DFT results

Pt2GaAl2 (P3m1)
functional: DFT (PBE)
volume: 16.5 Å³ per atom

GeSe2 (I-42d)
functional: PBE0@PBE
theoretical smallest direct gap: 3.195 eV
experiment: GeSe2 (P21/c): band gap 2.5 eV (crystalline)

Cd3Mg3SSe5 (P3m1, no. 156)
functional: WC
volume: 26.6 Å³ per atom

InGaZnO4 (R3m), -2% biaxial strain in the (0001) plane
functional: DFT (PBE)
volume: 11.9 Å³ per atom